Simulation summary

| Crystal | Symmetry | Case | Functional | Remark | E_vac − E_CBM [eV] |
|---|---|---|---|---|---|
| NaBa2ReO6 | #225 | (100) slab, top layer NaReO4, then O, from the bulk band edges | DFT-HSE06 | - | 4.39 |
| SrAu2SnS4 | #23 | (011) slab, top layer half a plane of Sr, then S, from the bulk band edges | r²SCAN+rVV10 | - | 3.47 |
| holmium oxide (Ho2O3) | #206 | (111) slab, top layer 3 O, then 3 O and 3 O, from the bulk band edges | DFT-HSE06 | 4f levels left out | 1.43 |
| BaSrSnSe4 | #40 | (110) slab, top layer Se, then Se and Se, from the bulk band edges | DFT-HSE06 | - | 3.66 |
| ordered Hg0.5Zn0.5Se | #33 | (010) slab, top layer Se, then HgZn, from the bulk band edges | r²SCAN+rVV10 | - | 5.11 |
| Cu4HfTe4 | #121 | (101) slab, top layer half a plane of Cu, then Te, from the bulk band edges | DFT-HSE06 | - | 3.07 |
| Sr3Ga2O6 | I4/mmm | (001) surface, ending in O over Sr, from the bulk band edges | DFT-HSE06 | - | 2.22 |
| YAgZrS4 | #74 | (001) slab, top layer Ag, then 2 S, from the bulk band edges | DFT-r2SCAN | - | 4.53 |
| Sc3WO7 | #20 | (110) slab, top layer half a plane of O, then 2 O, 2 Sc, 2 Sc, 2 O, 2 O and 2 O, from the bulk band edges | DFT-HSE06 | - | 3.52 |
| magnesium sulfide (MgS) | #160 | (01-12) slab, top layer half a plane of Mg, then S, Mg, S and Mg, from the bulk band edges | DFT-r2SCAN | - | 3.18 |
| CsNb(PO4)2 | #12 | (101) slab, top layer O, then O and 2 O, from the bulk band edges | DFT-HSE06 | - | 4.52 |
| TaVO4 | #12 | (001) slab, top layer 2 O, then VO, from the bulk band edges | r²SCAN+U | - | 3.63 |
| CrCl2 | Pnnm | (100) surface, ending in Cl over Cr, from the bulk band edges | DFT-HSE06 | - | 3.71 |
| copper diselenite (CuSe2O5) | #15 | (100) slab, top layer Se, then 2 O, from the bulk band edges | r²SCAN+rVV10 | - | 4.34 |
| LaSi2P6 | #36 | (130) slab, top layer 3 P, then LaSiP2, LaSiP, P, 3 P, P, LaP, P, LaSiP, Si2P2, SiP, P, SiP, P, SiP3, SiP3, P, SiP, P, SiP, Si2P2, LaSiP, P, LaP, P, 3 P, P, LaSiP, LaSiP2, 3 P and P, from the bulk band edges | DFT-r2SCAN | - | 3.74 |
| La2IrO5 | #87 | (101) slab, top layer O, then O and La, from the bulk band edges | DFT-r2SCAN | - | 4.45 |
| Cd2ZnS3 | #44 | (010) slab, top layer CdS, then ZnS, from the bulk band edges | DFT-HSE06 | - | 4.23 |
| NaIO2F2 | #63 | (110) slab, top layer F, then I, 2 O and F, from the bulk band edges | DFT-HSE06 | - | 2.80 |
| zinc tantalate (ZnTa2O6) | #44 | (110) slab, top layer half a plane of O, then O and Ta, from the bulk band edges | DFT-r2SCAN | - | 4.22 |
| Cs2TcF6 | #164 | (0001) slab, top layer Cs, then 3 F, from the bulk band edges | DFT-r2SCAN | - | 2.49 |
| goethite (FeO(OH)) | Pnma | (001) surface, ending in H over half a plane of O, half a plane of O and Fe, from the bulk band edges | r²SCAN+U | - | 4.78 |
| SrGeO3 | Pm-3m | (100) surface, ending in GeO2 over SrO, from the bulk band edges | DFT-r2SCAN | - | 5.71 |
| ZnAu2F8 | #14 | (010) slab, top layer F, then AuF2 (out of AuF3), F (out of AuF3) and Zn, from the bulk band edges | DFT-HSE06 | - | 5.95 |
| layered perovskite BaLa2In2O7 | - | (100) slab, top layer half a plane of O, then 2 O, from the bulk band edges | DFT-HSE06 | - | 2.54 |
| Ba2GeP2 | #14 | (010) slab, top layer Ge, then 2 P, from the bulk band edges | r²SCAN+rVV10 | - | 3.09 |
| YMnAlO5 | #55 | (100) slab, top layer 2 O, then Y, from the bulk band edges | r²SCAN+U | - | 3.64 |
| MgNiO2 | P4/mmm | (110) surface, ending in MgNiO2 over MgNiO2, from the bulk band edges | DFT-HSE06 | - | 0.97 |
| CuPN2 | #122 | (102) slab, top layer N, then Cu2P2N2, from the bulk band edges | DFT-HSE06 | - | 2.68 |
| Ga2GeSe | #122 | (101) slab, top layer half a plane of Ga, then Se, from the bulk band edges | DFT-r2SCAN | - | 4.13 |
| Ca2MnO4 | I41/acd | (110) surface, ending in O over Ca4Mn2O6, from the bulk band edges | r²SCAN+U | - | 3.75 |
| La4O4Se3 | Amm2 | (010) surface, ending in Se (out of La4O4Se3) over La4O4Se (out of La4O4Se3) and La4O4Se3, from the bulk band edges | DFT-HSE06 | - | 3.01 |
| CuMn(PO4)2 | #11 | (10-1) slab, top layer 2 O, then O, from the bulk band edges | DFT-r2SCAN | - | 7.02 |